With r2SCAN, we obtain for La$_2$RhPt$_3$P$_4$ (space group P$\bar{4}$m2) a number of 5d electrons per lanthanum atom in filled states of 2.2, a mean energy of the filled lanthanum 5d states measured from the Fermi level of -3.32 eV, a number of 4f electrons per lanthanum atom in filled states of 0.2, a mean energy of the filled lanthanum 4f states measured from the Fermi level of -2.27 eV, a number of 4d electrons per rhodium atom in filled states of 8.3 and a mean energy of the filled rhodium 4d states measured from the Fermi level of -2.66 eV.

With r2SCAN, we obtain for Ag$_8$AuIn$_2$ (space group C2/m) a Re ε$_r$ at 633 nm wavelength of -18 and an Im(ε) at 633 nm of 10.

Calculations on Na2AgF4 (space group P21/c) with r2SCAN yield a mean Bader charge on sodium atoms of 0.90 e, a mean Bader charge on silver atoms of 1.20 e and a mean Bader charge on fluorine atoms of -0.75 e.

Calculations on ScNiC$_2$ (space group Amm2) with r2SCAN yield a distance between nearest carbon atoms of 1.36 angstrom, a shortest Ni–C distance of 1.88 angstrom and a shortest Sc–C distance of 2.48 angstrom.